Calculated properties

Within PBE+U, RbMnP3O9 [R3] is found to have a maximum atom-resolved spin moment of 4.660 μ_B.